Pd3Te8 [R-3] | HSE | density of states N(E) averaged over approximately EF ± 0.4 eV: 0.430 states/eV per atom
Sn4Si7C [Pm] | HSE | density of states N(E) averaged over approximately EF ± 0.4 eV: 0.082 states/eV per atom
W2Ti2Se3Te5 [P3m1] | optB88-vdW | density of states N(E) averaged over approximately EF ± 0.4 eV: 0.414 states/eV per atom
orthorhombic InZr6Hf [Cmmm, orthorhombic], P4/mmm-type ordering | r²SCAN | density of states N(E) averaged over approximately EF ± 0.4 eV: 1.144 states/eV per atom